Calculated properties

Crystal  Space group  Case  measured  Method  Remark  Result
AgCo3Cu4  Pmm2  -  -  DFT (LDA)  -  net spin moment 0.53 μB per atom
cubic Hf3N4  I-43d  -3% biaxial strain in the (110) plane  -  DFT (r2SCAN)  -  energy relative to the unstrained structure 27.05 meV atom⁻¹; average in-plane stress (σxx + σyy)/2 (tensile > 0) -13.46 GPa
N-Nb2O5  C2/m  -3.6% biaxial strain in the (001) plane  unstrained Nb2O5 (orthorhombic, Pbam): band gap 3.5 eV  DFT (PBEsol)  doubtful: the cell isn't fully relaxed  calculated min. direct gap 2.150 eV
TiMoN  I41md  +2% uniaxial strain along [110]  -  DFT (PBEsol)  -  V/N 11.9 Å³ per atom
GeSi5  P-3m1  -2% uniaxial strain along [0001]  -  Tersoff (force field)  -  energy relative to the unstrained structure 4.255 meV atom⁻¹; uniaxial stress (+ tensile, − compressive) -3.327 GPa
Al3In2NP4  R3m  -  -  DFT (r2SCAN)  -  formation energy -0.47 eV per atom
AgAl6CoRu2  Amm2  -  -  HISS  -  calculated band gap 0.00 eV
S2SeSnTeV  Cm  on the lattice of NbSnTeS2Se  -  r2SCAN+rVV10  -  average nearest-neighbor distance ⟨dNN⟩ 2.493 Å; average distance from the V site to its 6 nearest neighbors 2.568 Å
phi-AgIn2  I4/mcm  +1.5% uniaxial strain along [110]  -  DFT (PBEsol)  doubtful: the k-mesh, or the interpolation on it, may be too coarse  energy relative to the unstrained structure 0.132 meV atom⁻¹; uniaxial stress (+ tensile, − compressive) 0.291 GPa
W2Fe6SiGe3  I4mm  +2.4% biaxial strain in the (001) plane, other dimensions held  -  MVS  -  mean density of states in a window of roughly ±0.4 eV centred on EF 0.707 states/eV per atom
Ge2SeSnTe2  Cm  +1.5% uniaxial strain along [010], other dimensions held  -  HSE06@PBE  -  calculated band gap 0.62 eV
C6H12Te2  P-1  -  -  rVV10  -  V/N 11.4 Å³ per atom
CSc2  P-3m1  at 4 GPa  -  PET-OMAD-S (machine-learned potential)  -  V/N 16.6 Å³ per atom
Al2S5SeZn3  R3  -  -  hybrid DFT (HSE06)  -  a-axis lattice constant 6.675 Å; lattice parameter c 18.40 Å; calculated density 3.433 g/cc; average nearest-neighbor distance ⟨dNN⟩ 2.302 Å; smallest first-neighbour distance of selenium 2.378 Å; d_max from Se to its first coordination shell 2.378 Å
half-Heusler ErNiBi  F-43m  -  -  PET-OMat-S (machine-learned potential)  -  formation energy -0.65 eV per atom
ordered In2.5Ga0.5Te4  I-4  at 1 GPa  -  DFT (r2SCAN)  -  a-axis lattice constant 10.06 Å; lattice parameter c 8.904 Å; calculated density 6.135 g/cc; average nearest-neighbor distance ⟨dNN⟩ 2.813 Å; smallest first-neighbour distance of tellurium 2.682 Å; d_max from Te to its first coordination shell 3.210 Å
ScBiTe  P4/nmm  -  -  SCAN+rVV10  -  V/N 26.8 Å³ per atom
Nb3W3Zr2  Immm  -  -  hybrid DFT (HSE06)  -  mean density of states in a window of roughly ±0.2 eV centred on EF 0.770 states/eV per atom
Nb8Ru3Cu5  P4mm  -  -  MACE-MPA-0 (machine-learned potential)  -  c44 56.82 GPa; ν (Hill average) 0.412; aggregate compressional wave velocity VP 4.649 km/s; shear sound speed (polycrystalline) 1.798 km/s; Debye temperature (elastic) 243.0 K
Ti2V3Rh  R-3m  -  -  r2SCAN+D3(BJ)-ATM  -  mean density of states in a window of roughly ±0.2 eV centred on EF 0.544 states/eV per atom
AgRu  R-3m  -  -  vdW-DF2  -  V/N 17.1 Å³ per atom
Sn3S2Te4  P3m1  +4.5% uniaxial strain along [11-20], other dimensions held  -  rev-vdW-DF2  -  average nearest-neighbor distance ⟨dNN⟩ 2.822 Å; smallest first-neighbour distance of tellurium 2.917 Å; d_max from Te to its first coordination shell 2.983 Å
ClF6Na  R-3  -  -  hybrid DFT (HSE06)  -  calculated band gap 4.16 eV
Hg3Lu2Y  P4/mmm  -  -  mBEEF  -  mean density of states in a window of roughly ±0.2 eV centred on EF 0.590 states/eV per atom
AgLaPd4  F-43m  -  -  DFT (r2SCAN)  -  compression modulus 127 GPa
PtAg3  I4/mmm  -  -  hybrid DFT (HSE06)  -  V/N 16.9 Å³ per atom
AsIn3N2  I-4m2  -  -  MACE-MPA-0 (machine-learned potential)  -  formation energy 0.08 eV per atom
MgZrPdIn  F-43m  -  -  DFT (PBEsol)  -  calculated density 7.401 g/cc; average nearest-neighbor distance ⟨dNN⟩ 2.906 Å; a-axis lattice constant 6.711 Å; average distance from the In site to its 8 nearest neighbors 2.906 Å
HfN3V2  P2_1/m  on the lattice of HfTi2N3  -  DFT (PBEsol)  -  average nearest-neighbor distance ⟨dNN⟩ 2.047 Å; average distance from the V site to its 6 nearest neighbors 2.143 Å
ordered Si0.5Sn0.5  I-4  +0.8% biaxial strain in the (001) plane  -  DFT (r2SCAN)  -  harmonic mean of the directional hole effective masses 0.120 mₑ; energy relative to the unstrained structure 1.195 meV atom⁻¹; average in-plane stress (σxx + σyy)/2 (tensile > 0) 0.889 GPa
BAl3PSb3  R3m  -  -  PET-OMAD-S (machine-learned potential)  -  compression modulus 58 GPa
HfInZr2  P4/mmm  -  -  DFT (PBEsol)  -  V/N 21.2 Å³ per atom